Computed values

Within DFT (r2SCAN), monoclinic SnSi₂CGe₂ (Cm) ((001) biaxial strain, ε = +1.2%) is found to have a lattice constant a of 12.71 Å, a unit-cell edge length b of 3.726 Å, a c of 5.352 Å, a volumetric mass density of 4.795 g/cm³, a mean distance to the closest neighbouring atom of 2.152 Å and a smallest first-neighbour distance of silicon of 1.901 Å.
Within DFT (PBEsol), monoclinic InNi₂Sb (P2₁) (under an applied pressure of 9 GPa) is found to have a lattice constant a of 4.841 Å, a unit-cell edge length b of 4.968 Å, a c of 4.991 Å, a volumetric mass density of 9.832 g/cm³, a mean distance to the closest neighbouring atom of 2.528 Å and a smallest first-neighbour distance of antimony of 2.493 Å.
Within DFT (PBEsol), HfPtSiP (P4/nmm) is found to have a lattice constant a of 3.695 Å, a c of 9.166 Å, a volumetric mass density of 11.48 g/cm³ and a mean distance to the closest neighbouring atom of 2.609 Å.
orthorhombic NbV₂TiO₈ (Cmmm) was studied in DFT (PBEsol), where its lattice constant a equals 6.514 Å, its unit-cell edge length b equals 6.535 Å, its c equals 5.868 Å, its volumetric mass density equals 4.928 g/cm³, its mean distance to the closest neighbouring atom equals 1.943 Å and its smallest first-neighbour distance of vanadium equals 1.909 Å.
MoPtP2F2 (P3m1) (at 1.5 GPa) was studied in rev-vdW-DF2, where its lattice constant a equals 3.209 Å, its c equals 10.64 Å, its volumetric mass density equals 6.842 g/cm³, its mean distance to the closest neighbouring atom equals 2.320 Å and its average distance from the Mo site to its 6 nearest neighbors equals 2.343 Å.
Within DFT (PBEsol), orthorhombic ordered Zr₀.₅Ti₀.₅Cu (Amm2) is found to have a lattice constant a of 4.035 Å, a unit-cell edge length b of 3.023 Å, a c of 10.21 Å, a volumetric mass density of 7.101 g/cm³, a mean distance to the closest neighbouring atom of 2.570 Å and a smallest first-neighbour distance of zirconium of 2.695 Å.
An ultrathin sheet of GeSb₂SeTe₃ was studied in DFT (PBE), where its lattice constant a equals 4.200 Å, its mean distance to the closest neighbouring atom equals 2.950 Å and its geometric thickness (center to center of the outermost atoms) equals 10.88 Å.
Mg2CoZn2O5 (R-3m) was studied in PBE+U, where its lattice constant a equals 3.037 Å and its c equals 37.13 Å.